Calculations on ordered Zn₀.₂₅Cd₀.₇₅S₀.₂₅Se₀.₅Te₀.₂₅ in Amm2, No. 38 with r²SCAN yield a v_t (polycrystal) of 1.788 km/s and a Debye temperature Θ_D from the average sound velocity of 197.7 K.

Calculations on Ca₅GaZn₄(101) in P4/mmm, No. 123 (7.1 Å film) with r2SCAN+SOC yield a work function φ of 3.12 eV.

With GGA-PBEsol, we obtain for Ag₂Au₆In(010) in C2/m, No. 12 (8.3 Å film) (remark: doubtful) a DOS near E_F (about ±0.2 eV) of 0.333 states/eV per atom.

Calculations on neutral O in an interstitial position in Co₃Fe in I4/mmm, No. 139 (32-atom cell) with LDA yield a DOS near E_F (about ±0.4 eV) of 1.488 states/eV per atom, a spin polarisation near the Fermi level of -2.78 % and a maximum site-projected spin moment of 2.415 Bohr magnetons.

Calculations on ordered Mg₀.₂Zn₀.₈Zr(101) in P4/mmm, No. 123 (13.0 Å film) with HSE (remark: doubtful: it includes the strain energy of another functional's geometry) yield an E_surf of 1.78 J/m2.

With r²SCAN, we obtain for a neutral Al-on-Ga antisite (site 1 of 2) in AlAs₇Ga₂In₄ in R3m, No. 160 (56-atom cell, from the pure elements) a formation energy E_f of -0.36 eV.

Calculations on CdO₃Zn₂(110) in Cmc2₁, No. 36 (10.1 Å film) with LDA+U yield a computed VBM–CBM gap of 0.96 eV.

Calculations on Au substituting for Pt (next to 2 Co and 10 Pt) in CoPt5 in P-62m (1 in 30) with r²SCAN yield a length of lattice vector a of 4.772 Å, a c-axis length of 4.550 Å, a mean dopant–neighbour distance over the 12 closest atoms of 2.790 Å and a change in average atomic volume of 0.546 %.